Calculated properties

According to r2SCAN+U, V$_{2}$CrFe$_{2}$LiO$_{8}$ (space group C222$_{1}$) has a largest atomic moment of 3.73 μB, a magnetisation of 0.24 T and a lead of parallel spins over the best other order of -159 meV per magnetic atom.